Compound; Case; Theory; Result
N2O adsorbed on the α-cristobalite SiO2 (101) surface (4.9 single silanols nm⁻²); non-dissociative adsorption, θ = 0.61 nm⁻²; r²SCAN+rVV10; "O-H(surf)···N hydrogen bond length (shortest, H···N) 2.28 Å; largest change in N–O bond distance upon adsorption -0.003 Å; largest N-N bond length change, adsorbed minus free molecule -0.001 Å"
di-sec-butylamine adsorbed on hydroxylated α-Al2O3(0001), with 15.3 bridging OH per nm²; non-dissociative adsorption, θ = 0.73 nm⁻²; r²SCAN+rVV10; "O-H(surf)···N hydrogen bond length (shortest, H···N) 2.19 Å; largest change in C–N bond distance upon adsorption 0.013 Å"